formula	space group	functional	bulk modulus [GPa]
ScAu2In	Fm-3m	DFT (r2SCAN)	117